Computed values

* beta-Si3N4 (space group P63/m), C on Si's site next to interstitial O, charge -1, spin 1/2, about C1 symmetry, nucleus: N with 3 Si at 1.72 to 1.76 Å, 2.92 Å from the atom with the most spin: PBEsol on HSE06 geometries (remark: this charge is never the stable one) ¹⁴N isotropic hyperfine coupling constant 1.77 MHz, ¹⁴N anisotropic hyperfine constant b (A∥ = a + 2b) 3.38 MHz, e²Qq/h (¹⁴N) -1.62 MHz, net spin within the atom's Voronoi cell 0.062 electrons
* wurtzite GaN (space group P63mc), vacancy of Ga next to a vacancy of N, charge +3, spin 3/2, about Cs symmetry, nucleus: N with 3 Ga at 1.93 to 1.94 Å, with the most spin, mean of 3 alike: DD-PBE0 on HSE06 geometries (remark: a state with opposed spins is lower; the ground state is unsure) ¹⁴N isotropic hyperfine coupling constant 10.2 MHz, ¹⁴N anisotropic hyperfine constant b (A∥ = a + 2b) 12.8 MHz, e²Qq/h (¹⁴N) 4.42 MHz, net spin within the atom's Voronoi cell 0.861 electrons
* sinoite (Si2N2O), O on the N site neighboring a H interstitial, charge -1, spin 1/2, about C1 symmetry, nucleus: N with 3 Si at 1.69 to 1.82 Å, 1.82 Å from the atom with the most spin: r2SCAN on HSE06 geometries (remark: this charge is never the stable one; in a test radical the isotropic part was over 25% off the all-electron value) ¹⁴N isotropic hyperfine coupling constant 56.0 MHz, ¹⁴N anisotropic hyperfine constant b (A∥ = a + 2b) 4.39 MHz
* Al1 N1, Al on the N site, charge +3, spin 1/2, about C1 symmetry, nucleus: N with 4 Al at 1.87 to 1.92 Å, 2.8 Å from the atom with the most spin: DD-PBE0 on HSE06 geometries (remark: this charge is never the stable one) ¹⁴N isotropic hyperfine coupling constant 21.0 MHz, ¹⁴N anisotropic hyperfine constant b (A∥ = a + 2b) 2.87 MHz, e²Qq/h (¹⁴N) 0.37 MHz, net spin within the atom's Voronoi cell 0.059 electrons